DFT results

At the r²SCAN + Boltzmann transport level, L12 ScGa3 (Pm-3m, cubic) (remark: this method missed its lab check) shows a phonon contribution to the electrical resistivity at 295 K of 12.5 μΩ·cm, a phonon contribution to the electrical resistivity at 373 K of 15.9 μΩ·cm and a phonon contribution to the electrical resistivity at 673 K of 28.3 μΩ·cm.
According to HSE06 on r²SCAN geometries, an O atom (bonded to 2 In and 1 Ga; 3.82 Å from the defect) at interstitial H (charge -1; as a hydroxyl; nearest metals In at 2.5 Å, In at 2.7 Å, In at 2.7 Å, In at 2.7 Å and In at 2.8 Å) in amorphous indium gallium oxide with an atomic In:Ga ratio of 3:1 (remark: such values missed their lab check; a learned potential made the glass; it may ionize in a larger cell; metals trap two of the electrons, and in HSE06 such forms are almost never as stable as charge +1) has a ¹⁷O quadrupolar coupling constant C_Q of 5.65 MHz.